Computed values

| Formula | Symmetry | Case | Theory | Remark | Result |
|---|---|---|---|---|---|
| 3C-SiC (F-43m) with O on 1.56% of the Si sites (7.6×10²⁰ cm⁻³) | - | periodic array of neutral dopants, at the undoped r2SCAN lattice, site symmetry mm2, no spin-orbit coupling | LAK on r2SCAN geometries | not checked against measurements | shift of the valence band edge on doping (aligned at the host's cores) 0.018 eV; spectral weight kept by the valence band edge 89 %; share of the valence band edge on O 3.6 %; spin splitting of the valence band edge (minority minus majority) 0.024 eV; shift of the conduction band edge on doping (aligned at the host's cores) 0.089 eV; spectral weight kept by the conduction band edge 95 % |
| [CH3][N]1[Si]2[N]([CH3])[C]12[CH3]* → cyclo[C(CH3)(NCH3)N(CH3)Si]* over Ni(111) | - | - | rev-vdW-DF2 | this method missed its lab check; further bonds break past the saddle; the top lies below the separated reactants or products | activation barrier from the adsorbed reactant 0.59 eV |
| (101) surface of α-cristobalite SiO2 with 4.9 Q³ silanols/nm² | - | band of the symmetric Hf-C stretch of CH bonded to two C and Hf (mixed with the skeletal bend at Hf bonded to five C and three O; one mode per cell) at the reacting site before the step O-Hf(C5H5)(OH)2* + H2O → O-Hf(OH)3* + CpH (earlier: HfCp(NMe2)3 binds at O-H and loses NMe2 as HNMe2, then H2O replaces the grafted group's NMe2 with OH, releasing HNMe2 (twice)), 1.6 nm² surface cell | rev-vdW-DF2 | - | mean length of the stretching bonds 2.512 Å |
| a-GaZnO (Ga:Zn = 5:1) | - | O atom (bonded to 3 Ga; to 4 Ga without the defect; 2.45 Å from the defect) at an O vacancy (charge 0; the missing O was bonded to 3 Ga; nearest metals Ga at 1.4 Å, Ga at 1.6 Å, Ga at 2.0 Å, Ga at 2.8 Å and Zn at 3.1 Å) | HSE06 on r2SCAN geometries | such values missed their lab check; a learned potential made the glass | quadrupole coupling C_Q of ¹⁷O 4.82 MHz |
| TiB2 | P6/mmm | Pt on B's site | PBEsol on r2SCAN geometries | not checked against measurements; may not be converged with the cell's size | solution energy (against bulk Pt and bulk B) 5.71 eV |
| aqueous-phase hydrolysis of the Ga-O linkage by water in the GaCl2(H2O)-OGa(OH)2(H2O) cluster representing Ga2O3 | - | extra explicit H2O: 3, medium: pure water, reaction: hydrolysis | LC-ωPBE-D3(BJ)/SMD//B3LYP-D4 | this method missed its lab check; includes the metal's uptake of water; the metal may hold too few waters; forms with a further bridge, which can be much lower, were left out | Gibbs energy of the reactant complex relative to the separated reactants (25 °C) -7.2 kJ/mol; Gibbs energy of the transition state relative to the separated reactants (Ga-O breaks, 25 °C) 29.0 kJ/mol; Gibbs energy of the product complex relative to the separated reactants (25 °C) 0.3 kJ/mol |
| rutile (TiO2) | - | molybdenum dopant on a titanium site, charge +1, spin 1/2, about Cs symmetry, nucleus: O with 1 Mo at 1.79 Å and 2 Ti at 2.15 Å, 1.79 Å from the atom with the most spin | HSE06 | its structure isn't quite that of the measured centre | isotropic ¹⁷O hyperfine coupling a 5.31 MHz; axial ¹⁷O hyperfine coupling b (A∥ = a + 2b) 2.47 MHz; quadrupole coupling eQVzz/h of ¹⁷O 0.49 MHz; field-gradient asymmetry η 0.72; net spin on the atom (in its Voronoi cell) -0.024 electrons; net s spin on the atom (in its PAW sphere) -0.001 electrons |
| isolated slab with 6 metal-atom layers built from bulk P21/c HfO2 in the (001) orientation | - | 2 × 1 lateral supercell, no passivation, Be_Hf ×1 and V_O ×1 per 53 Å² cell, dopants in the outermost cation plane | r2SCAN+rVV10 | not checked against measurements | mean change on doping in the bond vectors of cation layer 1 (counted from the face near the dopants) 0.55 Å; mean change on doping in the bond vectors of cation layer 2 (counted from the face near the dopants) 0.14 Å; mean change on doping in the bond vectors of cation layer 3 (counted from the face near the dopants) 0.03 Å; mean change on doping in the bond vectors of cation layer 4 (counted from the face near the dopants) 0.01 Å; mean change on doping in the bond vectors of cation layer 5 (counted from the face near the dopants) 0.00 Å; mean change on doping in the bond vectors of cation layer 6 (counted from the face near the dopants) 0.00 Å |
| bare monoclinic HfO2(001) | - | Cl atom (in Cl3Si; bonded to Si; one of 2 alike) of reacted SiCl4 (split into Cl3Si (on Hf and O) and Cl (on Hf)), coverage 0.95 per nm² | r2SCAN on r2SCAN+rVV10 geometries | the surface is metastable, as it has a lower form; includes a rearrangement of the slab; other products may be lower | Bader charge of Cl (ground state) -0.72 e; Bader charge of Cl (with the core hole, counting its charge) 0.06 e; adsorbate's gain of Bader electrons with the core hole (which overstates the charge transfer) 0.15; range of the initial-state Cl 2p3/2 shifts over the like atoms (highest less lowest) 0.07 eV |
| hydroxylated α-Al2O3(0001), with 15.3 bridging OH per nm² | - | band of the O-H stretch of weakly hydrogen-bonded OH bonded to two Al (the lower in wavenumber of 2 such; 2 modes per cell) at the reacting site after the step Ru(chd)(CO)3 → Ru(chd)(CO)2* + CO (chd = 1,3-cyclohexadiene), 1.4 nm² cell | r2SCAN+rVV10 | such values missed their lab check in r2SCAN+rVV10; the product may have lower forms; rough for a hydrogen-bonded group | anharmonic wavenumber (Morse estimate) 3555 cm-1 |
| the reactant complex of the gas-phase protolysis RuF5 + CH3CH2OH → Ru(CH3CH2O)F4 + HF | - | quartet | PBE0-D3(BJ)//ωB97X-D3(BJ) | not checked against measurements | enthalpy at 298 K relative to the separated reactants -160.4 kJ/mol |
| inverse spinel SnZn2O4 | P4122 | titanium interstitial, chemical potentials referenced to the elemental phases | r2SCAN with HSE06 band edges | a lower state may be missing; an unsure finite-size correction; the guest may have taken a host atom's site; not checked against measurements | formation energy with Fermi level in mid gap -5.25 eV; most stable charge with Fermi level in mid gap 4 e |
| Nb_3 on Si(111) terminated with 1 ML CH3, counted as one CH3 per top Si atom | - | lowest-energy isomer identified, without surface reaction | rev-vdW-DF2 | the same calculation in r2SCAN+rVV10 missed its lab check; an atom lies within the surface; includes the cost of raising sunken adatoms to the surface; rests on an intact structure that is metastable against reacting with the surface | binding energy per atom against isolated adatoms (positive if bound) 0.24 eV; energy to detach one atom as an isolated adatom 1.70 eV |
| HCOOH(a) → COOH(a) + H(a) on Ru(10-15) precovered with 0.6 p-cymene/nm² | - | 1.69 nm² cell, cymene: p-cymene | rev-vdW-DF2 | this method missed its lab check on clean surfaces' barriers; the search may have missed a lower arrangement of the layer | reverse activation barrier from the separately adsorbed products 0.99 eV |
| amorphous GeSe2 | - | reaction Se-Se + HBr → Se-Br + H-Se of one molecule with one Se-Se bond, at one 2.34 Å bond picked as typical, with the attacked Se bonded to 1 Se and 1 Ge, and the leaving Se to 1 Se and 1 Ge at an angle of 102° to the bond | transition-state theory on r2SCAN+rVV10 | not checked against measurements; a learned potential made the glass; the highest of 2 saddles; the attacked bond doesn't fully break; no tunnelling or back reaction | log10 of the prefactor in s⁻¹ (including the zero-point term, 25 °C) 13.0; log10 of the rate constant in s⁻¹ (once the molecule is beside the bond, 400 °C) -0.1; log10 of the rate per bond in s⁻¹ (in equilibrium with the gas at 1 bar, 400 °C) -3.8; log10 of the prefactor in s⁻¹ (including the zero-point term, 400 °C) 13.1; log10 of the rate constant in s⁻¹ (once the molecule is beside the bond, 900 °C) 5.5; log10 of the rate per bond in s⁻¹ (in equilibrium with the gas at 1 bar, 900 °C) 0.6 |
| wurtzite-phase Ga0.67Sc0.33N (0001) layer between two grounded Zr-terminated ZrB2 (0001) contacts | - | 8-cation-plane film, minority cations ordered in zigzag chains, AlB2-prototype ZrB2 strained to the film's in-plane lattice, single domain | LDA on r2SCAN+rVV10 geometries | not checked against measurements; an interface reacted; carriers spilled into the film in r2SCAN+rVV10, so barriers and fields reflect a pinned band edge, not the interface | out-of-plane electric field in the film (negative if it opposes the polarization) 9.4 MV/cm |
| 2H-phase WS2 (P63/mmc) with 1% N-for-S substitution (dopant concentration 3.7×10²⁰ cm⁻³) | - | bulk layered structure, periodically repeated neutral impurities, r2SCAN+rVV10 lattice of the pure host, spin-orbit coupling not included | TASK on r2SCAN+rVV10 geometries | not checked against measurements | Fermi level below the valence band edge 0.200 eV; Fermi level below the conduction band edge 1.491 eV |
| AlSc | Pm-3m | vacancy-mediated migration of osmium, starting from an Os_Sc–V_Sc pair, whose minimum-energy arrangement puts Os on the Al sublattice | PBEsol on r2SCAN geometries | not checked against measurements; the host rearranges differently round the pair and the lone vacancy | solute-vacancy binding energy (positive if they attract) 0.69 eV |
| O vacancy with 2 La substituting for 2 neighboring Hf near the a-HfO2/a-SiO2 interface | - | d_int = 2.7 Å (in a-HfO2, from interface #1) | r2SCAN | one site in one model; the glass itself may hold the carrier; includes a wider rearrangement of the stack; involves a charge at which the stack's own anions bond to each other; the same calculation in HSE06 missed its lab check | transition level above valence band of amorphous HfO2 (+2/0) 0.49 eV |
| SiO2 on 4H-SiC(1-100) | - | C atom (bonded to 1 C at 1.55 Å and 3 Si at 1.89 to 1.94 Å; bonded to the added C; 1.3 Å into the 4H-SiC from the interface) at C on Si's site (charge -1; spin moment 1 μB; 2.3 Å into the 4H-SiC from the interface) in a stack | HSE06 | one small model of the interface | intrinsic-atomic-orbital (IAO) charge of C (ground state) -0.81 e |
| MoF5 adsorbate on a tetragonal MoSi2(112) slab with Si termination and a pre-existing I adlayer of 5.6 atoms nm⁻² | - | supercell area of 1.24 nm² | RPBE//rev-vdW-DF2 | the same calculation in rev-vdW-DF2 missed its lab check on clean surfaces; the surface itself rearranges; the layer rearranges into a higher form than its reference, and a lower one may exist; the search may have missed a lower arrangement of the layer; it binds differently on the clean surface | change in adsorption energy from the clean surface (positive if weaker) 2.11 eV |
| substitutional Al on Si sites at the MoSi2(110)/TaN(0001) interface (tetragonal MoSi2, Ta-terminated WC-type TaN) | - | 1 solute per 0.71 nm², 4:9 surface unit cell match, twist angle 0.1°, TaN strain 2.8% and 2.5% | r2SCAN | this method missed its lab check; an idealized interface, with no sites tried inside the TaN; the host has moments that may be an artifact; the conductor would break within itself first | Rice-Wang change in the work of separation per solute atom (negative if embrittling) (solute on the MoSi2 fracture surface) -0.02 eV; change in the work of separation per area (solute on the MoSi2 fracture surface) 0.00 J/m² |
| TiAlN2 | I41/amd | interstitial Cl, most stable site, Cl takes a site of N and pushes that atom out, Cl next to 3 Al and 3 Ti and 5 N, host N displaced off the lattice sites | r2SCAN | - | vibrational energy ħω of Cl in the fixed host (lowest of three modes) 38 meV; vibrational energy ħω of Cl in the fixed host (middle of three modes) 42 meV; vibrational energy ħω of Cl in the fixed host (highest of three modes) 50 meV |
| wurtzite AlN co-doped with Mg (25% of cation sites) and Ta (12.5% of cation sites) | - | (0001) film, biaxial strain ε = -3%, one Al30Mg12Ta6N48 quasirandom cell, lowest-lying unconstrained +P to −P path found, 48 f.u. | r2SCAN+rVV10 | - | volume per cation site (at the transition state) 22.04 Å³; c/a ratio (at the transition state) 1.674; theoretical band gap (at the transition state) 1.40 eV |
| diamond-cubic Ge | Fd-3m | N on Ge's site next to interstitial O, at the measured lattice, charge 0, C1 symmetry, local vibrational mode: the 2nd highest of 4 | r2SCAN | the cell may be too small | share of the mode's kinetic energy (on the defect's N) 0.90; share of the mode's kinetic energy (on a Ge 1.76 Å from the defect's O) 0.04; share of the mode's kinetic energy (on a Ge 1.93 Å from the defect's N) 0.04; share of the mode's kinetic energy (on the defect's O) 0.03; angle of the motion from a ⟨110⟩ direction (for the defect's N) 5 degrees |
| Mo deposition on an Mo(111) substrate by thermal ALD with sequential exposures to MoF6 and then SiH4 | - | doses: 10 Pa for 2 s then 100 Pa for 10 s, with 5 s purges | a mean-field microkinetic model on optB88-vdW//rev-vdW-DF2 (worse than guessing on published processes) | this model missed its lab check; some by-products' volatility is assumed; saturation is unsure, as dense layers rebuild the surface; etching; that may be false, as this functional puts deposition too far uphill | net Mo growth per cycle (100 °C) -1.2 atoms/nm²; net Mo growth per cycle (200 °C) -3.0 atoms/nm² |
| Pca2_1 Hf0.5Zr0.5O2 (100) slab in vacuum (6 cation layers) | - | 1 H2O adsorbed for every 26 Å² of each face, alternately stacked Hf and Zr planes, polar direction parallel to c | r2SCAN+rVV10 | not checked against measurements; the bare film is only metastable; sensitive to the arrangement of H | change in ionisation energy from the bare film (from the bulk band edge, mean of both faces) -0.69 eV |
| A-type La2O3 | - | bismuth dopant on a lanthanum site, total magnetic moment 0 μB for q = 0 and 1 μB for q = -1, metastable configuration at q = 0 | HSE06 | one charge is never the lowest (negative U); the host also self-traps holes; such values missed their lab check | emission width at 0 K (hole capture at charge -1) 0.45 eV |
| NiSi2 | Fm-3m | one H atom captured by the Ni monovacancy | PBEsol on rescaled r2SCAN geometries | not checked against measurements | log10 of the vacancies per host atom needed to trap half of the H (100 °C) -7.9; log10 of the vacancies per host atom needed to trap half of the H (400 °C) -5.0; log10 of the vacancies per host atom needed to trap half of the H (800 °C) -3.4 |
| amorphous In-Ga oxide (In:Ga = 3:1) | - | O atom (bonded to 3 In; 2.54 Å from the defect) at an O vacancy holding two H (charge +2; as one H on metal and a hydroxyl; the missing O was bonded to 3 In and 1 Ga; nearest metals Ga at 2.0 Å, In at 2.1 Å, In at 2.2 Å, In at 2.4 Å and In at 3.6 Å) | r2SCAN | such values missed their lab check; a learned potential made the glass | quadrupole coupling C_Q of ¹⁷O 4.98 MHz; field-gradient asymmetry η 0.69 |
| diffusion of the pair of substitutional Al and a vacancy on Ta sites along the (11-21) twin boundary in WC-type TaN | - | - | RPBE | not checked against measurements; not relaxed in its magnetic state | migration barrier in the easiest direction minus the bulk's -0.32 eV; migration barrier in the easiest direction minus the bulk's, plus the segregation energy -2.28 eV |
| W(110) with 14.2 × 10¹⁴ F atoms/cm² adsorbed onto its 0.5 ML (2×1) phase of threefold-hollow O | - | removal of one surface atom as WO2F2(g), 1.13 nm² supercell | r2SCAN+rVV10 | not checked against measurements; a rebuilt layer, which a real surface needn't reach; an upper bound | removal energy (at the easiest site found, with any ligands taken from the surface) 2.01 eV |